Computed values

Q: What does LAK on r²SCAN geometries give for an O atom (bonded to 1 In, 1 Ga and 1 Zn; 3.32 Å from the defect) at an O vacancy (charge +2; the missing O was bonded to 1 In, 2 Ga and 1 Zn; nearest metals Ga at 2.3 Å, In at 2.4 Å, Ga at 2.5 Å, Ga at 2.8 Å and Zn at 2.9 Å) in a-InGaZnO4 (remark: such values missed their lab check; a learned potential made the glass)?
A: The ¹⁷O quadrupole coupling C_Q (eQV_zz/h) is 4.82 MHz.